rev-vdW-DF2 run on monoclinic HfTaSe2Te2 (P2/m) finished: D(E) averaged from about 0.2 eV below to about 0.2 eV above E_F = 0.472 states/eV per atom, G_H = 22.67 GPa, Young's modulus (Voigt–Reuss–Hill average) = 55.46 GPa, isotropic Poisson ratio (VRH) = 0.223
LDA run on tetragonal Sc3CoIn2 (P4/mmm), +1.2% (110) biaxial strain finished: D(E) averaged from about 0.2 eV below to about 0.2 eV above E_F = 0.768 states/eV per atom, highest spin moment of any atom = 0.000 μB
r2SCAN run on orthorhombic Nb2VAlN2 (Imm2) (remark: doubtful: the average over energy may be far from the value at the Fermi level itself, and can even change the other way) finished: D(E) averaged from about 0.2 eV below to about 0.2 eV above E_F = 0.576 states/eV per atom
AM05 run on tetragonal ordered In0.25Al0.75P (I4/mmm), in the unit cell of InAl3As4 finished: D(E) averaged from about 0.2 eV below to about 0.2 eV above E_F = 0.516 states/eV per atom